Computed values

niobium zinc carbide Nb3ZnC (Cmcm, #63); r²SCAN; avg. Bader vol. (Nb): 15.2 Å^3; avg. Bader vol. (Zn): 17.2 Å^3; avg. Bader vol. (C): 11.4 Å^3
Ba2SrCu3F14 (C2/c); r²SCAN; avg. Bader vol. (Ba): 23.7 Å^3; avg. Bader vol. (Sr): 15.8 Å^3; avg. Bader vol. (Cu): 7.4 Å^3; avg. Bader vol. (F): 13.3 Å^3
Zr3FeIr2Ga2Al (Cm, #8); r²SCAN; avg. Bader vol. (Zr): 13.4 Å^3; avg. Bader vol. (Fe): 17.6 Å^3; avg. Bader vol. (Ir): 25.0 Å^3; avg. Bader vol. (Ga): 16.6 Å^3; avg. Bader vol. (Al): 10.2 Å^3
intermetallic MgNb2Co3Bi3 (Cc, #9); r²SCAN; avg. Bader vol. (Mg): 6.1 Å^3; avg. Bader vol. (Nb): 16.1 Å^3; avg. Bader vol. (Co): 16.0 Å^3; avg. Bader vol. (Bi): 27.2 Å^3
intermetallic SrRhIrSn2 (P4/nmm, #129); r²SCAN; avg. Bader vol. (Sr): 18.6 Å^3; avg. Bader vol. (Rh): 24.7 Å^3; avg. Bader vol. (Ir): 24.6 Å^3; avg. Bader vol. (Sn): 21.4 Å^3
intermetallic Mg2Ga (P-62m, #189); r²SCAN; avg. Bader vol. (Mg): 7.7 Å^3; avg. Bader vol. (Ga): 43.9 Å^3
TiIrPt2 (P4/mmm); r²SCAN; avg. Bader vol. (Ti): 8.6 Å^3; avg. Bader vol. (Ir): 16.8 Å^3; avg. Bader vol. (Pt): 16.8 Å^3
CsHg3Cl7 (C2/m); r2SCAN+rVV10; avg. Bader vol. (Cs): 36.2 Å^3; avg. Bader vol. (Hg): 22.1 Å^3; avg. Bader vol. (Cl): 28.9 Å^3
intermetallic Mn3Pd3Au2 (Pmmm, #47); r²SCAN; avg. Bader vol. (Mn): 11.5 Å^3; avg. Bader vol. (Pd): 16.7 Å^3; avg. Bader vol. (Au): 19.6 Å^3
intermetallic Fe2Ni9Ag (P4/mmm, #123); r²SCAN; avg. Bader vol. (Fe): 10.1 Å^3; avg. Bader vol. (Ni): 11.2 Å^3; avg. Bader vol. (Ag): 14.4 Å^3
Ca2FeH6 (Fm-3m); r²SCAN; avg. Bader vol. (Ca): 12.7 Å^3; avg. Bader vol. (Fe): 11.1 Å^3; avg. Bader vol. (H): 8.1 Å^3
intermetallic Ag5Ga2Sn (Immm, #71); r²SCAN; avg. Bader vol. (Ag): 18.2 Å^3; avg. Bader vol. (Ga): 16.1 Å^3; avg. Bader vol. (Sn): 23.1 Å^3
rubidium lanthanum cerium sulfide Rb4La3CeS8 (R-3m, #166); r2SCAN+rVV10; avg. Bader vol. (Rb): 28.5 Å^3; avg. Bader vol. (La): 21.6 Å^3; avg. Bader vol. (Ce): 20.9 Å^3; avg. Bader vol. (S): 35.4 Å^3
Sr2H3Cl (P-3m1, #164); r²SCAN; avg. Bader vol. (Sr): 18.3 Å^3; avg. Bader vol. (H): 11.2 Å^3; avg. Bader vol. (Cl): 31.5 Å^3
intermetallic Y5Bi3 (Pnma, #62); r2SCAN+rVV10; avg. Bader vol. (Y): 20.7 Å^3; avg. Bader vol. (Bi): 43.5 Å^3
La2Zn5Pb (Cmcm); r²SCAN; avg. Bader vol. (La): 23.6 Å^3; avg. Bader vol. (Zn): 18.8 Å^3; avg. Bader vol. (Pb): 34.3 Å^3
barium bromide BaBr3 (P2_1/m, #11); r2SCAN+rVV10; avg. Bader vol. (Ba): 27.0 Å^3; avg. Bader vol. (Br): 34.6 Å^3
intermetallic BaMgPdAg (R3m, #160); r²SCAN; avg. Bader vol. (Ba): 30.8 Å^3; avg. Bader vol. (Mg): 9.3 Å^3; avg. Bader vol. (Pd): 34.6 Å^3; avg. Bader vol. (Ag): 32.3 Å^3
Ca4MnO5 (I4/m); r2SCAN+U; avg. Bader vol. (Ca): 11.3 Å^3; avg. Bader vol. (Mn): 11.1 Å^3; avg. Bader vol. (O): 15.1 Å^3
CaCO3·H2O (P3_1, #144); r2SCAN+rVV10; avg. Bader vol. (Ca): 11.5 Å^3; avg. Bader vol. (H): 1.7 Å^3; avg. Bader vol. (C): 2.8 Å^3; avg. Bader vol. (O): 15.1 Å^3
Cu2SiTe4 (I-42m, #121); r2SCAN+rVV10; avg. Bader vol. (Cu): 16.1 Å^3; avg. Bader vol. (Si): 17.0 Å^3; avg. Bader vol. (Te): 34.9 Å^3
intermetallic Mg4TiRh5 (P4/mmm, #123); r²SCAN; avg. Bader vol. (Mg): 5.1 Å^3; avg. Bader vol. (Ti): 9.1 Å^3; avg. Bader vol. (Rh): 23.5 Å^3
AgMnIO6 (P312, #149); r²SCAN; avg. Bader vol. (Ag): 18.0 Å^3; avg. Bader vol. (Mn): 6.8 Å^3; avg. Bader vol. (I): 8.9 Å^3; avg. Bader vol. (O): 13.3 Å^3
RbAgCmTe3 (Cmcm, #63); r2SCAN+rVV10; avg. Bader vol. (Rb): 28.3 Å^3; avg. Bader vol. (Ag): 22.8 Å^3; average Bader volume of Cm: 21.5 Å^3; avg. Bader vol. (Te): 43.4 Å^3
intermetallic Ca5Al2 (R-3m, #166); r²SCAN; avg. Bader vol. (Ca): 18.6 Å^3; avg. Bader vol. (Al): 66.0 Å^3
intermetallic Hf3FeRu4 (P4/mmm, #123); r²SCAN; avg. Bader vol. (Hf): 12.6 Å^3; avg. Bader vol. (Fe): 11.4 Å^3; avg. Bader vol. (Ru): 19.7 Å^3
intermetallic CrMnZn (Imm2, #44); r²SCAN; avg. Bader vol. (Cr): 13.2 Å^3; avg. Bader vol. (Mn): 13.9 Å^3; avg. Bader vol. (Zn): 15.6 Å^3
barium germanide BaGe2 (P4_332, #212); r²SCAN; avg. Bader vol. (Ba): 28.4 Å^3; avg. Bader vol. (Ge): 27.6 Å^3
C10H20MgO12 (P-1, #2); r2SCAN+rVV10; avg. Bader vol. (Mg): 4.6 Å^3; avg. Bader vol. (H): 3.4 Å^3; avg. Bader vol. (C): 8.4 Å^3; avg. Bader vol. (O): 16.5 Å^3
V2Ru (Cmcm); r²SCAN; avg. Bader vol. (V): 10.7 Å^3; avg. Bader vol. (Ru): 18.1 Å^3
potassium cerium uranium telluride K2CeUTe4 (P2/m, #10); r2SCAN+rVV10; avg. Bader vol. (K): 22.5 Å^3; avg. Bader vol. (Ce): 23.0 Å^3; avg. Bader vol. (U): 24.8 Å^3; avg. Bader vol. (Te): 51.6 Å^3
intermetallic Ca4Ag3Sn (R-3m, #166); r²SCAN; avg. Bader vol. (Ca): 15.1 Å^3; avg. Bader vol. (Ag): 34.2 Å^3; avg. Bader vol. (Sn): 43.6 Å^3